DFT results

Calculations on Ge6LaPt2Sr (Amm2) with PET-OMat-S (machine-learned potential) yield a lowest Γ-point phonon frequency excluding acoustic modes (imaginary reported as negative) of 69.19 cm^-1.

Calculations on AgIn (P63/mmc) with rev-vdW-DF2 yield a lowest Γ-point phonon frequency excluding acoustic modes (imaginary reported as negative) of 88.39 cm^-1.